Simulation summary

[DFT-LDA] SnSi2CGe2 in P3m1, no. 156 (remark: doubtful: the cell's symmetry or starting geometry may have kept it from a lower structure): DOS near E_F (about ±0.2 eV) = 0.281 states/eV per atom
[DFT (PBEsol)] gamma-tin nitride, 6 GPa: average electron effective mass = 0.12 m_e